Simulation summary

1. MgSnO3 (Pnma): HSE06 calculated energy band gap 3.98 eV [lab value: MgSnO3 (phase not stated): optical gap = 3.38 eV (film, direct allowed, spray-deposited from 1:1 Mg:Sn solution, annealed at 500 C, Tauc plot)]
2. CsLaS2 (R3m): r2SCAN+rVV10 average volume per atom 32.3 Å³ per atom
3. 2H-tungsten disulphide (P63/mmc), -4.5% uniaxial strain along [1-100], other dimensions held: B3LYP calculated energy band gap 2.09 eV [lab value: unstrained WS2 (2H, P63/mmc): band gap = 1.3 eV (bulk)]
4. Be2Cd3Se5 (R3m): r2SCAN formation energy per atom -0.71 eV per atom
5. VWSe3Te (P3m1): rVV10 average volume per atom 22.5 Å³ per atom
6. Hf2PtS5Se (P3m1), +2% uniaxial strain along [1-100], other dimensions held: r2SCAN+D3(BJ)-ATM calculated energy band gap 0.88 eV
7. MoBr6 (R-3), at 4 GPa: rVV10 (remark: without LO-TO splitting) highest optical phonon frequency at Γ 233 cm^-1
8. TaRh (Pnma): OFR2 (remark: doubtful: it includes the strain energy of another functional's geometry) formation energy per atom -0.43 eV per atom
9. SiB (R3m), on the lattice of AlB: PBEsol ρλ figure of merit for basal-plane transport 6.507 10⁻¹⁶ Ω m², c-axis resistivity–mean free path product 5.502 10⁻¹⁶ Ω m²
10. CaSrSb2As2 (Pm): MACE-MPA-0 (machine-learned potential) G_H 19.14 GPa, Hill-averaged Young's modulus 48.74 GPa, Poisson's ratio (Hill) 0.274, polycrystalline longitudinal elastic wave velocity v_l 3.436 km/s, shear sound speed (polycrystalline) 1.918 km/s, elastic Debye temperature θ_D 210.1 K
11. scheelite-type barium tungstate: PET-OMat-S (machine-learned potential) average volume per atom 17.7 Å³ per atom
12. ZrWS4 (P2/m): HSE06+D3(BJ) DOS near E_F (about ±0.2 eV) 0.374 states/eV per atom, G_H 47.13 GPa, Hill-averaged Young's modulus 110.7 GPa, Poisson's ratio (Hill) 0.174
13. Y2LiSn (P4/mmm): r2SCAN lowest zone-center optical phonon frequency (negative if imaginary) 86.88 cm^-1
14. SrInClBr2 (P21/m), +1.2% biaxial strain in the (001) plane: r2SCAN longest center-to-vertex distance in the Sr coordination polyhedron 3.180 Å, out-of-plane strain normal to (001) -1.258 %
15. Ru2Rh4In5Ga (I4mm), +1% uniaxial strain along [110]: PBEsol (remark: without LO-TO splitting) highest optical phonon frequency at Γ 233 cm^-1
16. Ti3MoC2As2 (P3m1): PET-OMat-S (machine-learned potential) (remark: without LO-TO splitting) highest optical phonon frequency at Γ 610 cm^-1